Simulation summary

YLiCl4 in C2/m, under uniaxial strain of -1% in the [010] direction; HSE06+D3; longest distance from Li to its first shell of neighbours 2.698 Å; mean transverse strain 0.315 %
YLiSTe in P3m1; LDA+SOC; formation energy -1.6 eV/atom
GaSc4N5 in Immm; SevenNet-0 (machine-learned potential); bulk modulus 206 GPa
Mo5Ti in P4/mmm; r²SCAN; resistivity at 300 K 6 μΩ cm